Calculated properties

Sr3Ga2P4 [Pnnm] was studied in r2SCAN+rVV10, where its ΔE_hull equals 25 meV atom⁻¹, its cohesive energy equals 3.93 eV per atom and its theoretical density equals 3.92 g cm⁻³. Experimentally, Sr3Ga2P4 (monoclinic, C2/c) has a density of 3.931 g/cm³ (single crystal, 200 K, X-ray density).
Within r2SCAN+rVV10, TlGdP₂Se₆ [P2₁] is found to have a formation enthalpy of -0.76 eV per atom.
Within DFT-HSE06, C10H2Ag4O8 [P21/c] is found to have a theoretical energy gap of 3.37 eV.
Within r2SCAN+rVV10, Sc₇BBr₁₂ [R3̄] is found to have an energy offset ΔE to the next same-spin valence band of 0.11 eV.
BaC₈ [P6/mmm] was studied in DFT-r2SCAN, where its bare conduction-electron plasma energy Ep equals 4.71 eV, its minimum principal-axis bare plasma energy ħω_p,min equals 1.61 eV, its lowest bulk plasmon energy equals 3.24 eV, its extent of the optically clear region above the plasmon energy equals 0.39 eV, its plasmonic quality factor −ε1/ε2 at 633 nm equals 1.7 and its solar absorptance αs (opaque) equals 38 %.
Y₂Rh₂Al [Immm] was studied in DFT-r2SCAN, where its optical absorption per unit volume of a small spherical particle in water between 400 and 700 nm equals 16 μm²/μm³ and its optical absorption per unit volume of a small spherical particle in water between 700 and 1350 nm equals 6.1 μm²/μm³.
Y₄PdCu₃ [Pmm2] was studied in DFT-r2SCAN, where its interband contribution to ε2 at 3 eV equals 7.0 and its interband contribution to ε2 at 5 eV equals 5.6.
Within DFT-r2SCAN, UCo4Sn [F-43m] is found to have an interband contribution to ε2 at 3 eV of 23 and an interband contribution to ε2 at 5 eV of 12.
Ba₇RhAu₃ [Cm] was studied in DFT-r2SCAN, where its 5p-projected electron count per Ba site in the occupied bands equals 6.0, its normalized first moment of the occupied Ba 5p projected density of states about EF equals -14.39 eV, its 4d-projected electron count per Rh site in the occupied bands equals 9.1, its normalized first moment of the occupied Rh 4d projected density of states about EF equals -1.91 eV, its 5d-projected electron count per Au site in the occupied bands equals 9.9 and its normalized first moment of the occupied Au 5d projected density of states about EF equals -4.60 eV.
Within DFT-r2SCAN, La₈Co₃ [R3̄] is found to have an elastic modulus c11 of 29.0 GPa, an elastic modulus c12 of 20.4 GPa, an elastic modulus c13 of 25.1 GPa, an elastic modulus c33 of 44.1 GPa, an elastic modulus c44 of 10.2 GPa and an elastic modulus c14 of 0.7 GPa.
Within DFT-r2SCAN, V₄WMn₅ [P4/mmm] is found to have a cell volume per atom of 13.3 Å³/atom.
Cs₂CuBr₂Cl₂ [Cmce] was studied in r2SCAN+U+rVV10, where its 5p-projected electron count per Cs site in the occupied bands equals 6.0, its cesium 5p band centre (filled states only, valence band top at zero) equals -6.51 eV, its 3d-projected electron count per Cu site in the occupied bands equals 9.4, its copper 3d band centre (filled states only, valence band top at zero) equals -3.26 eV, its 4p-projected electron count per Br site in the occupied bands equals 5.6 and its bromine 4p band centre (filled states only, valence band top at zero) equals -1.12 eV.
Within DFT-r2SCAN, K2C2O4·H2O [C2/c] is found to have a cell volume per atom of 12.7 Å³/atom.
CoPt2 [Cmcm] was studied in DFT-r2SCAN, where its saturation magnetization equals 0.80 T and its electron spin polarisation at εF equals -67 %.
Within r2SCAN+rVV10, Na₃Sr₃Sb₂As [P6̄2m] is found to have a first-neighbor distance r(Na–As) of 3.04 Å, a first-neighbor distance r(Na–Sb) of 3.18 Å and a first-neighbor distance r(Sr–As) of 3.26 Å.
Within DFT-r2SCAN, MgAuAs [F4̄3m] is found to have a first-neighbor distance r(Au–As) of 2.69 Å and a first-neighbor distance r(Mg–Au) of 2.69 Å.